Crystal & Case & Functional & Remark & per-cell infrared absorption intensity for light polarized normal to the surface [km/mol] \\
\hline
dimerized Si(100) slab (2×1 reconstruction, one terminal H per dimer atom) & band of the twist of CH2 bonded to C and Si (mixed with the rock of CH3 bonded to C; the higher in wavenumber of 2 such; one mode per cell) at the reacting site after the step Si-H* + Si(nPr)Cl3 → Si-Si(nPr)Cl2* + HCl, 1.2 nm² cell & PBEsol & not checked against measurements; the product may have lower forms & 0.4 \\
α-cristobalite SiO2(101) with 4.9 single silanols per nm² & band of the bend of CH bonded to two C and Hf (mixed with the C-C stretch of CH bonded to two C and Hf; the highest in wavenumber of 5 such; 2 modes per cell) at the reacting site before the step O-Hf(C5H5)(NMe2)2* → O-HfH(C5H5)(NMe2)* + MeN=CH2 (earlier: HfCp(NMe2)3 binds at O-H and loses NMe2 as HNMe2), 1.6 nm² cell & PBEsol & not checked against measurements & 2.4 \\